First-principles data

SevenNet-l3i5+D3(BJ) (machine-learned potential) run on KAlTe2 (space group I4/mcm) finished: shear modulus (Hill average) = 13.11 GPa, Young's modulus (Hill average) = 32.94 GPa, energy relative to the C2/c structure = -23.54 meV/atom, Poisson's ratio (Hill average) = 0.256, longitudinal speed of sound in a polycrystal = 3.056 km/s, transverse speed of sound in a polycrystal = 1.749 km/s
PET-OMAD-S (machine-learned potential) run on ordered Ge₀.₅Si₀.₅O₂ (space group #113), +1.6% (001) biaxial strain, out-of-plane dimension fixed finished: energy relative to the unstrained cell = 6.684 meV/atom, mean in-plane stress, positive in tension = 7.328 GPa
DD-r²SCANH run on C4H8N10O8 (space group P-1), -3% biaxial strain in the (001) plane finished: theoretical band gap = 5.28 eV
PBEsol run on Ba₂Mg₂AsSbF₂ (space group #99) finished: formation energy = -2.03 eV/atom
r²SCAN+D4 run on C12H8N2O4 (space group P-1), at 2 GPa finished: mean electron effective mass = 0.91 m_e
r²SCANh run on Cu₂TiSe₂Te (space group #44), -1.5% (001) biaxial strain finished: theoretical band gap = 1.11 eV
r2SCAN run on Sc₂CrMnCSi₂ (space group #8), ordering with Cm symmetry, 100% of pairs unlike (remark: doubtful) finished: density of states within about 0.4 eV of the Fermi level = 0.407 states/eV per atom, spin polarisation near the Fermi level = -7.13 %, largest spin moment on one atom = 2.193 μB
r2SCAN run on Mn₃SnN (space group #63) (remark: doubtful: it relaxed to a cell whose proportions differ from the given one's by over 8%) finished: theoretical band gap = 0.00 eV